According to DFT (r2SCAN), CaCu2 (C2/m) has an average partial charge on calcium by Bader partitioning of 1.34 e and an average partial charge on copper by Bader partitioning of -0.67 e.

At the r²SCAN+U level, Fe6Co2Sr7BaO24 (Amm2) shows an average partial charge on barium by Bader partitioning of 1.57 e, an average partial charge on strontium by Bader partitioning of 1.64 e, an average partial charge on cobalt by Bader partitioning of 1.76 e, an average partial charge on iron by Bader partitioning of 1.96 e and an average partial charge on oxygen by Bader partitioning of -1.18 e.